Simulation summary

revPBE0 run on TiZrO4 in Pmc2_1, #26 (remark: doubtful: it includes the strain energy of another functional's geometry) finished: mixing enthalpy with respect to Pnma TiO2 and Pnma ZrO2 = 37.80 meV atom⁻¹